Within GGA-PBEsol, the (100) surface of Ca2Ni2Zn (Immm) (6.1 Å film) (remark: doubtful) is found to have a mean density of states in a window of roughly ±0.2 eV centred on EF of 0.560 states/eV per atom.
a Sn4Ni2Pd(110) slab (C2/m) (3.9 Å film) was studied in HSE (remark: doubtful), where its mean density of states in a window of roughly ±0.2 eV centred on EF equals 0.412 states/eV per atom.
CuRhZrSi2 (I-4m2) was studied in BLYP, where its mean density of states in a window of roughly ±0.2 eV centred on EF equals 0.504 states/eV per atom.
Within r²SCAN, a slab cut parallel to the (10-11) plane of Sn4Ir3 (about 7 Å thick, with Pb for the outermost Sn) (remark: doubtful) is found to have a mean density of states in a window of roughly ±0.2 eV centred on EF of 0.504 states/eV per atom.
a Nb2TaTiN4(110) slab (P4mm) (10.8 Å film) was studied in r²SCAN+D3(BJ)-ATM, where its mean density of states in a window of roughly ±0.2 eV centred on EF equals 0.360 states/eV per atom.
Within HSE, the (10-10) surface of Zr3RhCo2Ga3 (P-62m) (12.0 Å film) is found to have a mean density of states in a window of roughly ±0.2 eV centred on EF of 0.503 states/eV per atom.
a Ga12Mn(001) slab (Im-3) (11.2 Å film) was studied in HSE12s, where its mean density of states in a window of roughly ±0.2 eV centred on EF equals 0.292 states/eV per atom, its near-EF spin polarization equals -5.10 % and its maximum local spin moment equals 4.128 Bohr magnetons.
A (10-10) film of Y3PtZn3Si2 (about 12 Å thick (on the ordered crystal's own axes), with Lu for the outermost Y) was studied in HSE12, where its mean density of states in a window of roughly ±0.2 eV centred on EF equals 0.279 states/eV per atom.
Within TM, a slab cut parallel to the (100) plane of NiIrSrSb2 (about 11 Å thick (on the ordered crystal's own axes)) is found to have a mean density of states in a window of roughly ±0.2 eV centred on EF of 0.651 states/eV per atom.
Within GGA-PBEsol, a Ni3PdCo4(010) slab (C2/m) (5.0 Å film) is found to have a mean density of states in a window of roughly ±0.2 eV centred on EF of 1.248 states/eV per atom, a near-EF spin polarization of -74.00 % and a maximum local spin moment of 1.956 Bohr magnetons.
Within MGGAC, the (110) surface of HfZr3Au2 (P4mm) (4.6 Å film) is found to have a mean density of states in a window of roughly ±0.2 eV centred on EF of 1.241 states/eV per atom.
CaIn2Ga2 (I4/mmm) was studied in GGA-PBEsol, where its mean density of states in a window of roughly ±0.2 eV centred on EF equals 0.286 states/eV per atom.
Within GGA-PBEsol, an Al2Y4La(11-20) slab (R-3m) (8.0 Å film) is found to have a mean density of states in a window of roughly ±0.2 eV centred on EF of 1.296 states/eV per atom.
Ba2GaSn6 (Fm-3m) was studied in r²SCAN+SOC (remark: doubtful), where its mean density of states in a window of roughly ±0.2 eV centred on EF equals 0.376 states/eV per atom.
Within GGA-PBEsol, Ni8Mo (I4/mmm) is found to have a mean density of states in a window of roughly ±0.2 eV centred on EF of 1.260 states/eV per atom, a G_Hill of 101.5 GPa, a Young's modulus E in the Hill approximation of 267.2 GPa, an elastic modulus C11 of 410.6 GPa, an elastic modulus C12 of 114.4 GPa and an elastic modulus C13 of 203.6 GPa.
Within r²SCAN+SOC, a Pd2SrSi2(100) slab (I4/mmm) (4.3 Å film) (remark: doubtful) is found to have a mean density of states in a window of roughly ±0.2 eV centred on EF of 0.632 states/eV per atom.
a CuYP(11-20) slab (P-6m2) (11.7 Å film) was studied in r²SCAN (remark: doubtful), where its mean density of states in a window of roughly ±0.2 eV centred on EF equals 0.554 states/eV per atom.
an Al4NiSc(110) slab (P2_1/m) (3.8 Å film) was studied in HSE (remark: doubtful), where its mean density of states in a window of roughly ±0.2 eV centred on EF equals 0.470 states/eV per atom.
Within DFT-LDA, Pt3Au2Cu4 (C2/m) is found to have a mean density of states in a window of roughly ±0.2 eV centred on EF of 0.421 states/eV per atom.
The (110) surface of Ba4SrZn5 (P4/mmm) (11.2 Å film) was studied in r²SCAN, where its mean density of states in a window of roughly ±0.2 eV centred on EF equals 0.932 states/eV per atom.
A slab cut parallel to the (001) plane of Co7Nb2 (about 12 Å thick) was studied in HSE12s, where its mean density of states in a window of roughly ±0.2 eV centred on EF equals 0.332 states/eV per atom, its near-EF spin polarization equals 30.05 % and its maximum local spin moment equals 2.229 Bohr magnetons.
an InNiPdY(110) slab (F-43m) (7.0 Å film) was studied in HSE, where its mean density of states in a window of roughly ±0.2 eV centred on EF equals 0.529 states/eV per atom.
Within HSEsol, a slab cut parallel to the (110) plane of GaZn2Y3 (about 8 Å thick, with In for the outermost Ga) is found to have a mean density of states in a window of roughly ±0.2 eV centred on EF of 0.603 states/eV per atom.
Within WC, Sc2FeAg (P4/mmm) is found to have a mean density of states in a window of roughly ±0.2 eV centred on EF of 0.555 states/eV per atom and an average Fermi velocity of 4.335 10⁵ m/s.
Within vdW-DF-cx, an AgScGe(11-20) slab (P-6m2) (10.8 Å film) is found to have a mean density of states in a window of roughly ±0.2 eV centred on EF of 0.520 states/eV per atom.
ZnAg4Sc5 (P4/mmm) was studied in HSE, where its mean density of states in a window of roughly ±0.2 eV centred on EF equals 0.557 states/eV per atom.
Within vdW-DF-cx, a Sn4Cu2Sr3(001) slab (C2/m) (9.1 Å film) is found to have a mean density of states in a window of roughly ±0.2 eV centred on EF of 0.332 states/eV per atom.
Within BEEF-vdW, a Co4Fe(110) slab (I4/m) (13.2 Å film) is found to have a mean density of states in a window of roughly ±0.2 eV centred on EF of 1.107 states/eV per atom, a near-EF spin polarization of -74.87 % and a maximum local spin moment of 2.649 Bohr magnetons.
Within r²SCAN+SOC, a RuMoNb3(010) slab (Cmcm) (16.1 Å film) is found to have a mean density of states in a window of roughly ±0.2 eV centred on EF of 0.816 states/eV per atom.
CrFeYSi2 (I-4m2) was studied in TASK, where its mean density of states in a window of roughly ±0.2 eV centred on EF equals 0.555 states/eV per atom, its near-EF spin polarization equals -37.81 % and its maximum local spin moment equals 2.497 Bohr magnetons.
a Cu2Hf(11-20) slab (P6/mmm) (6.3 Å film) was studied in HSE, where its mean density of states in a window of roughly ±0.2 eV centred on EF equals 0.737 states/eV per atom.
Within HSE, PdAu3Sn6 (P3m1) is found to have a mean density of states in a window of roughly ±0.2 eV centred on EF of 0.366 states/eV per atom.